compound & system & theory & remark & NQCC C_Q for ¹⁷O [MHz] \\
\hline
amorphous InGaZnO4 & O atom (bonded to 2 In and 1 Ga; 3.87 Å from the defect) at interstitial H (charge -1; as H on metal; nearest metals Ga at 1.6 Å, Ga at 2.6 Å, In at 2.7 Å, Zn at 2.9 Å and Ga at 3.0 Å) & HSE06 on r2SCAN geometries & such values missed their lab check; a learned potential made the glass; usually not the lowest form at this charge & 5.42 \\